Calculated properties

WSeS in P-6m2, neutral W vacancy (next to 6 S), 24-atom cell, from the pure elements / MACE-MPA-0+D3(BJ) (machine-learned potential) / defect formation enthalpy ΔH_f: 4.44 eV
tetragonal iron telluride in P4/nmm, neutral Te vacancy, 32-atom supercell, Te-rich conditions / DFT (LDA) (remark: doubtful: it includes the strain energy of another functional's geometry) / defect formation enthalpy ΔH_f: 2.61 eV
strontium cerate in P3m1, neutral Sr vacancy, -1.5% biaxial strain in the (0001) plane of the ordered structure, 45-atom supercell, referenced to the pure elements / DFT (r2SCAN) (remark: doubtful: it includes the strain energy of another functional's geometry) / defect formation enthalpy ΔH_f: 9.60 eV
AlBNP in P3m1, neutral B-on-P antisite, -1% biaxial strain in the (0001) plane of the ordered structure, 36-atom supercell, referenced to the pure elements / DFT-PBEsol (remark: doubtful: it includes the strain energy of another functional's geometry) / defect formation enthalpy ΔH_f: 2.82 eV
Sc2Ge2Te5 in P-3m1, neutral native Ge interstitial, 36-atom cell, chemical potentials of the pure elements / DFT (LDA) (remark: doubtful: it includes the strain energy of another functional's geometry) / defect formation enthalpy ΔH_f: 0.78 eV
MgZnO2 in R-3m, neutral Zn vacancy, biaxially strained by +2.4% in the (0001) plane ({111} in cubic notation), cell of 28 atoms, elemental reference states / SevenNet-l3i5 (machine-learned potential) / defect formation enthalpy ΔH_f: 4.23 eV
Co2NiSi6 in P-3m1, neutral Si-on-Co antisite, 36-atom cell, chemical potentials of the pure elements / DFT (r2SCAN) (remark: doubtful: it includes the strain energy of another functional's geometry) / defect formation enthalpy ΔH_f: 3.15 eV
RhIrO4 in Cmmm, neutral O vacancy (next to 1 Ir and 2 Rh), 24-atom cell, chemical potentials of the pure elements / MACE-MPA-0 (machine-learned potential) / defect formation enthalpy ΔH_f: 3.44 eV
Ga2Al3P3As2 in Cm, neutral P-on-Ga antisite (next to 3 As and 1 P), 30-atom cell, chemical potentials of the pure elements / PET-OMat-S+D3(BJ) (machine-learned potential) / defect formation enthalpy ΔH_f: 2.41 eV
SnSi4C5 in P3m1, neutral C vacancy (site 2 of 5), 30-atom cell, chemical potentials of the pure elements / DFT-PBEsol / defect formation enthalpy ΔH_f: -0.04 eV
Si4Ge3C in P-43m, neutral Si-on-Ge antisite, 32-atom cell, from the pure elements / MACE-MPA-0 (machine-learned potential) / defect formation enthalpy ΔH_f: -0.12 eV
Ta5Ge3 in Fmmm, neutral Ge vacancy (9-fold site), 32-atom cell, Ta-rich / DFT (r2SCAN) (remark: doubtful: it includes the strain energy of another functional's geometry) / defect formation enthalpy ΔH_f: 0.82 eV